Pd6In5Ga (Cmmm, No. 65) by r²SCAN -> free-carrier plasma frequency 6.29 eV, root-mean-square Fermi velocity 9.63 ×10⁵ m/s, figure of merit ρ0λ 12.3 ×10⁻¹⁶ Ω m², min. plasma freq. 5.76 eV, plasma frequency along the direction where it is highest 6.73 eV, product of bulk resistivity and mean free path (ρ0λ) along the optimal axis 10.9 ×10⁻¹⁶ Ω m²
ytterbium stannate (Fd-3m, No. 227) by r²SCAN -> elastic stiffness C11 341 GPa, elastic stiffness C12 108 GPa, elastic stiffness C44 95.0 GPa
TiTa4Ir5 (P4/mmm, No. 123) by r²SCAN -> ρλ along the worst axis 12.3 ×10⁻¹⁶ Ω m²
ScCoRuP2 (I-4m2, No. 119) by r²SCAN -> shortest P–P bond length 2.22 Å, closest Co–P contact distance 2.27 Å, closest Ru–P contact distance 2.27 Å, closest Sc–P contact distance 2.91 Å